DFT results

We ran unimolecular rate theory on r²SCAN-D4//PBE0-D3(BJ) on gaseous Sc(N(CH3)2)3 (10 Pa diluted in 100 Pa N2) (remark: the same calculation in ωB97M-V missed its lab check on main-group rates; the vapour is mostly oligomers, which may decompose faster; faster routes may be missing) and found that its log₁₀ k_tot (s⁻¹), upper bound for one-step unimolecular decomposition by way of monomers at T = 100 °C is -18.8, its log₁₀ k_tot (s⁻¹), upper bound for one-step unimolecular decomposition by way of monomers at T = 200 °C is -9.3, its log₁₀ k_tot (s⁻¹), upper bound for one-step unimolecular decomposition by way of monomers at T = 300 °C is -3.2, its log₁₀ k_tot (s⁻¹), upper bound for one-step unimolecular decomposition by way of monomers at T = 400 °C is 1.2 and its temperature at which an upper bound on the total one-step unimolecular decomposition rate by way of monomers reaches 0.01 s⁻¹ is 325 °C.